Calculated properties

Calculations on ZrMnPt2 (P4/mmm, No. 123) with RPA@PBEsol (remark: doubtful: it includes the strain energy of another functional's geometry) yield an E_f of -0.82 eV/atom.

Calculations on C6H2B2Cl2S4 (P-1, No. 2) with r2SCAN+D4 yield an E_f of -0.31 eV/atom.